Simulation summary

Ti6Os7Al16 [Fm-3m]; r2SCAN meta-GGA; volume: 15.3 Å^3/atom
CeIrGe3 [I4mm]; r2SCAN meta-GGA; volume: 19.6 Å^3/atom
Y6Pt2Zn [Immm]; r2SCAN meta-GGA; volume: 26.0 Å^3/atom
RbTl3Ce2Se6 [C2/m]; r2SCAN+rVV10; volume: 31.3 Å^3/atom
Ca8Rh2Ge [Cm]; r2SCAN meta-GGA; volume: 29.7 Å^3/atom
LaIr12B6 [R-3m]; r2SCAN meta-GGA; volume: 13.0 Å^3/atom
LiWF5 [C2/c]; r2SCAN+U; volume: 14.0 Å^3/atom
Dy5Ru19P12 [P-62m]; r2SCAN meta-GGA; volume: 14.7 Å^3/atom
Nb3Mo2Mn [Cmmm]; r2SCAN meta-GGA; volume: 16.4 Å^3/atom
Mg3Ag3Au2 [Pmmm]; r2SCAN meta-GGA; volume: 17.6 Å^3/atom
Rb6AgF8 [P-1]; r2SCAN meta-GGA; volume: 20.5 Å^3/atom
Hf2NbC3 [Pnma]; r2SCAN meta-GGA; volume: 12.0 Å^3/atom